Calculated properties

compound; symmetry; case; method; remark; result
monoclinic Sc₉AlIn₂N₁₂ (scandium aluminum indium nitride); C2/m, #12; -; DFT (PBEsol); -; "average distance d_avg from In to the 6 nearest atoms 2.283 Å; average distance d_avg from Al to the 6 nearest atoms 2.143 Å"
rhombohedral NiCoSi₄ (nickel cobalt silicide); R3̄m, #166; Pt(Ni), 1 out of 4; DFT-LDA; doubtful: it includes the strain energy of another functional's geometry; energy of substitution 0.33 eV